Compound, Case, Functional, Remark, Result
B adsorbate on a Si-terminated tetragonal WSi₂(112) slab, "most favorable site, 1.2 B atoms nm⁻²", rev-vdW-DF2, "metastable, as a structure with a displaced host atom lies lower", maximum host-atom displacement 0.46 Å; host strain energy E_strain 0.47 eV
Si-terminated C49-TiSi₂(021) slab with Cl in a subsurface interstitial position, "axes a < c < b, 1.2 Cl atoms/nm², most stable site up to 2.37 Å deep", rev-vdW-DF2, "the real surface would probably be partly covered by its own adatoms; metastable, as a structure with a displaced host atom lies over 1 eV lower", maximum host-atom displacement 1.15 Å; host strain energy E_strain 3.97 eV
chemisorbed N on ferromagnetic Co(0001), "least tightly bound of 5 adsorbed N per cell (10.5 per nm²), on its energetically most favorable site, with the others kept on the surface", rev-vdW-DF2, -, "greatest distance moved by a host atom under the combined influence of the cell's N atoms 0.27 Å; lattice distortion energy of the host per cell, induced by all N atoms together 0.70 eV"
transition state for S diffusion into Si/Ti-terminated TiSi(210), "axes b < c < a, 1.0 S atoms/nm², between its most stable site up to 2.15 Å deep and that 2.15 to 4.3 Å deep", rev-vdW-DF2, the saddle leads to a state with a displaced host atom, maximum host-atom displacement 1.11 Å; host strain energy E_strain 3.35 eV
interstitial F in the subsurface region of the N-terminated ε-TaN (101̄1) surface, "adsorbate density 9.5 F nm⁻² (8/cell), lowest-energy subsurface position of the weakest-bound atom for depths down to 2.15 Å, remaining adsorbates on the surface", rev-vdW-DF2, "metastable, as a structure with another adatom moved lies lower", "greatest distance moved by a host atom under the combined influence of the cell's F atoms 0.33 Å; lattice distortion energy of the host per cell, induced by all F atoms together 2.38 eV"
H absorbed interstitially just under the (100) surface of Rh, "adsorbate density 10.4 H nm⁻² (6/cell), lowest-energy subsurface position of the weakest-bound atom for depths down to 2.15 Å, remaining adsorbates on the surface", rev-vdW-DF2, -, "greatest distance moved by a host atom under the combined influence of the cell's H atoms 0.13 Å; lattice distortion energy of the host per cell, induced by all H atoms together 0.20 eV"
subsurface O interstitial at the Sc-terminated ScSi(010) surface, "axes c < a < b, the most weakly bound atom of an adsorbed layer of 10.3 O atoms/nm² (6 per cell), with the others left on the surface, most stable site up to 2.15 Å deep", rev-vdW-DF2, "a whole plane shifted sideways, so it may depend on the slab's size; metastable, as a structure with another adatom moved lies lower", "greatest distance moved by a host atom under the combined influence of the cell's O atoms 1.30 Å; lattice distortion energy of the host per cell, induced by all O atoms together 3.92 eV"
atomic S on the Al-terminated Al3Ti(110) surface, "1.4 S atoms/nm², most stable site", rev-vdW-DF2, -, maximum host-atom displacement 0.23 Å; host strain energy E_strain 0.28 eV
the transition state for diffusion of F into the Al-terminated NiAl(100) surface, "1.5 F atoms/nm², between its most stable site on the surface and that up to 2.15 Å deep", rev-vdW-DF2, -, maximum host-atom displacement 0.86 Å; host strain energy E_strain 1.85 eV
Cl* on Ta(110), "most favorable site, 1.6 Cl atoms nm⁻²", rev-vdW-DF2, -, maximum host-atom displacement 0.09 Å; host strain energy E_strain 0.10 eV
P* on W(100), "most favorable site, 1.2 P atoms nm⁻²", rev-vdW-DF2, -, maximum host-atom displacement 0.41 Å; host strain energy E_strain 0.37 eV
sub-surface interstitial O below Ni(111) in its ferromagnetic state, "adsorbate density 4.2 O nm⁻² (2/cell), lowest-energy subsurface position of the weakest-bound atom for depths down to 2.15 Å, remaining adsorbates on the surface", rev-vdW-DF2, -, "greatest distance moved by a host atom under the combined influence of the cell's O atoms 0.27 Å; lattice distortion energy of the host per cell, induced by all O atoms together 0.95 eV"